compound	symmetry	functional	remark	formation enthalpy [eV per atom]
NaLuPo2	R-3m	optPBE-vdW	doubtful: it includes the strain energy of another functional's geometry	-1.04